{"compound": "S2Se2VW", "system": "sheet", "method": "PBEsol", "mixing enthalpy ΔH_mix with respect to WVS4 and WVSe4 in the same 2D structure [meV per atom]": -4.693}